First-principles data

With r²SCAN on r²SCAN+rVV10 geometries, we obtain for the adsorbed product of the step Si-H* + ZnEt2 → Si-ZnEt* + C2H6 on (2×1)-reconstructed Si0.5Ge0.5(100) with each dimer atom capped by a single H (adsorption density 0.82 nm⁻²) (remark: one random arrangement of the alloy; the product may have lower forms) a shift of the vacuum level by the adsorbate (relative to the adsorbate-free surface) of -0.15 eV.
With r²SCAN on r²SCAN+rVV10 geometries, we obtain for the adsorbed product of the step O-Ti(NMe2)3* + H2O → O-Ti(NMe2)2(OH)* + HNMe2 (earlier: Ti(NMe2)4 binds at O-H and loses NMe2 as HNMe2) on amorphous InGaZnO4 with a surface OH density of 6.9 nm⁻² (adsorption density 0.86 nm⁻²) (remark: one small patch, and a learned potential made the glass; the surface is metastable, as it has a lower form; the product may have lower forms) a shift of the vacuum level by the adsorbate (relative to the adsorbate-free surface) of -0.25 eV.
Calculations on the adsorbed product of the step H2 → H* + H* (H2 dissociates at a bond to H) on β-Ga2O3 (010) surface without adsorbates (adsorption density 0.73 nm⁻²) with r²SCAN on r²SCAN+rVV10 geometries (remark: the surface is metastable, as it has a lower form; the product may have lower forms) yield a shift of the vacuum level by the adsorbate (relative to the adsorbate-free surface) of -0.20 eV.
With r²SCAN on r²SCAN+rVV10 geometries, we obtain for the adsorbed product of the step N-H* + SiH(NMe2)3 → N-SiH(NMe2)2* + HNMe2 on AlN(10-10), with one NH2 on each top Al and one H on each top N (coverage 1.08 per nm²) (remark: the product may have lower forms) a shift of the vacuum level by the adsorbate (relative to the adsorbate-free surface) of 0.06 eV.